Within BEEF-vdW, a Fe₄YbGe₂(001) slab (P4₂/mnm) (thickness t = 9.4 Å) (remark: 4f levels left out) is found to have a theoretical band gap of 0.00 eV. Within r2SCAN, In₄PdIrBa₂ (Amm2) is found to have a theoretical band gap of 0.00 eV. Within HSE06, the (001) surface of RhPt2Pd8 (C2/m) (11.8 Å film) is found to have a theoretical band gap of 0.00 eV. The (100) surface of La4Cu2O (I4/mmm) (9.8 Å film) was studied in PBEsol, where its theoretical band gap equals 0.00 eV. Within HISS, GaCu₂AuMg₄ (C2/m) is found to have a theoretical band gap of 0.00 eV. The (100) surface of Pd2NiF8 (C2/m) (4.5 Å film) was studied in HISS (remark: not the ground state), where its theoretical band gap equals 0.00 eV. A 2D sheet of MoCu₂Br₆ (R3̄) (layer number N = 1) was studied in PBEsol+DMFT, where its theoretical band gap equals 0.00 eV. an AgSbTe₂(010) slab (C2/m) (thickness t = 8.6 Å) was studied in r2SCAN, where its theoretical band gap equals 0.20 eV. When bulk AgSbTe2 (Fm-3m) is measured, the band gap is 0.01 eV (very narrow gap, indirect). B2 HgCa was studied in PBEsol, where its theoretical band gap equals 0.00 eV. As measured, it has a band gap of 0 eV (B2 (CsCl type), a metal, no gap). Ga₂SSe₂ (Cm) was studied in HSE12s, where its theoretical band gap equals 1.67 eV. a MnNb₂Si₂(100) slab (P4/mbm) (thickness t = 9.5 Å) was studied in HSE06 (remark: not the ground state), where its theoretical band gap equals 0.00 eV. a CoZrSi(100) slab (P4/nmm) (thickness t = 9.3 Å) was studied in HSE06, where its theoretical band gap equals 0.00 eV. Within BLYP, NiTa₃ (Pm3̄n) is found to have a theoretical band gap of 0.00 eV. Within r²SCAN+rVV10, an Al₂Co₂Ti(100) slab (I4mm) (thickness t = 11.2 Å) is found to have a theoretical band gap of 0.00 eV. Within r2SCAN, the (110) surface of TiCoAgAl (P4mm) (4.0 Å film) is found to have a theoretical band gap of 0.00 eV. a WSc(101) slab (P4/nmm) (thickness t = 11.8 Å) was studied in r²SCAN+SOC, where its theoretical band gap equals 0.00 eV.